{"compound": "RbNi(CN)2Cl", "space_group": "No. 139", "method": "r2SCAN", "separation of the two highest valence bands in the VBM spin channel [eV]": 0.17}
{"compound": "Cs3Ac2US6", "space_group": "No. 12", "method": "HSE06", "calculated E_g^dir [eV]": 1.21}
{"compound": "C10H8ClN3O2Zn", "space_group": "No. 2", "method": "r²SCAN+rVV10", "minimum C–H interatomic distance [Å]": 1.08, "minimum C–O interatomic distance [Å]": 1.23, "minimum C–N interatomic distance [Å]": 1.34, "first-neighbor distance r(N–N) [Å]": 1.34, "minimum Zn–O interatomic distance [Å]": 1.95, "minimum Zn–Cl interatomic distance [Å]": 2.24}
{"compound": "La7Bi3N2", "space_group": "I4/mmm", "method": "r²SCAN+rVV10", "ΔH_f [eV atom⁻¹]": -1.2}
{"compound": "Cs4RbBr5", "space_group": "No. 71", "method": "r²SCAN+rVV10", "C44 [GPa]": 2.4, "C55 [GPa]": 16.4, "C66 [GPa]": 2.4}
{"compound": "YSc2CBi", "space_group": "P4/mmm", "method": "r2SCAN", "reflectivity at 450 nm [%]": 34, "reflectivity at 550 nm [%]": 31, "reflectivity at 633 nm [%]": 36, "reflectivity at 650 nm [%]": 37}
{"compound": "TaNiIrZn", "space_group": "I-4m2", "method": "r2SCAN", "bulk modulus B [GPa]": 240}
{"compound": "CaCu6Sb2", "space_group": "No. 123", "method": "r2SCAN", "ΔH_f [eV atom⁻¹]": -0.2}
{"compound": "Ba3DyRhO6", "space_group": "No. 167", "method": "r2SCAN", "ΔH_f [eV atom⁻¹]": -2.8}
{"compound": "Nb2Mo4Zn3C3", "space_group": "C2/c", "method": "r2SCAN", "worst-axis resistivity scaling figure of merit ρ_0 × λ [×10⁻¹⁶ Ω m²]": 32.6}
{"compound": "Cu6Au2Al", "space_group": "C2/m", "method": "r2SCAN", "density of electronic states at ε_F [per eV per atom]": 0.26}
{"compound": "Mn3TiO8", "space_group": "No. 166", "method": "r²SCAN+U+rVV10", "m_h (∥ ab) [mₑ]": 3.1, "m_h* (∥ c) [mₑ]": 4.6}
{"compound": "K3U3GeS8", "space_group": "No. 166", "method": "r²SCAN+rVV10", "⟨V_Bader⟩(K) [Å^3]": 21.5, "⟨V_Bader⟩(U) [Å^3]": 20.4, "⟨V_Bader⟩(Ge) [Å^3]": 17.4, "⟨V_Bader⟩(S) [Å^3]": 32.6}
{"compound": "TiVCr", "space_group": "Imma", "method": "r2SCAN", "bulk modulus B [GPa]": 182}
{"compound": "CaZn2Ga6", "space_group": "No. 123", "method": "r2SCAN", "electric field gradient V_zz at Ca [×10²¹ V/m²]": 1.26, "calcium electric field gradient (EFG) asymmetry parameter": 0.00, "absolute value of eQV_zz/h at the calcium nucleus [MHz]": 1.24, "highest Ca NQR frequency [MHz]": 0.266, "electric field gradient V_zz at Zn [×10²¹ V/m²]": -3.26, "zinc electric field gradient (EFG) asymmetry parameter": 0.00}
{"compound": "Ba13Nb14O42", "space_group": "No. 2", "method": "r2SCAN", "C45 [GPa]": 2.1, "C46 [GPa]": 5.4, "C56 [GPa]": 8.0}